Calculated properties

Task: estimate the DFT (r2SCAN) result for YSc3O6 (P21/m) (temperature: 300, carriers: electrons, doping: 19).
Answer: mobility of electrons at 300 K by AMSET along the second-best axis 42 cm²/(V s), share of polar phonons in the pure crystal's scattering of electrons at 300 K 96 %, rate at which polar phonons scatter electrons in the pure crystal at 300 K 34.9 per ps, mobility with 10¹⁹ electrons per cm³ at 300 K by AMSET 43 cm²/(V s), conductivity with 10¹⁹ electrons per cm³ at 300 K by AMSET 69 S/cm and peak power factor with electrons at 300 K by AMSET along the best axis 9.0 μW/(cm K²)

Q: What does DFT (r2SCAN) give for MgSn2O5 (Cmcm) (temperature: 300, carriers: electrons, doping: 19)?
A: The mobility of electrons at 300 K by AMSET along the second-best axis is 172 cm²/(V s), the share of polar phonons in the pure crystal's scattering of electrons at 300 K is 97 %, the rate at which polar phonons scatter electrons in the pure crystal at 300 K is 32.9 per ps, the mobility with 10¹⁹ electrons per cm³ at 300 K by AMSET is 117 cm²/(V s), the conductivity with 10¹⁹ electrons per cm³ at 300 K by AMSET is 188 S/cm and the peak power factor with electrons at 300 K by AMSET along the best axis is 3.5 μW/(cm K²).

Task: estimate the DFT (r2SCAN) result for zirconium disulfide (ZrS2) (P-3m1) (temperature: 300, carriers: electrons, doping: 19).
Answer: mobility of electrons at 300 K by AMSET along the second-best axis 46 cm²/(V s), share of polar phonons in the pure crystal's scattering of electrons at 300 K 93 %, rate at which polar phonons scatter electrons in the pure crystal at 300 K 68.3 per ps, mobility with 10¹⁹ electrons per cm³ at 300 K by AMSET 42 cm²/(V s), conductivity with 10¹⁹ electrons per cm³ at 300 K by AMSET 68 S/cm and peak power factor with electrons at 300 K by AMSET along the best axis 39.3 μW/(cm K²)